Calculated properties

According to DFT-r2SCAN, monoclinic BiCu$_{2}$F$_{6}$ in C2/m, #12 has a shear modulus of 12.7 GPa, a Young's modulus of 35.5 GPa, a Poisson ratio of 0.40, a density of 5.83 g/cm³, a hydrostatic bulk modulus of 54.0 GPa and a universal anisotropy index of 24.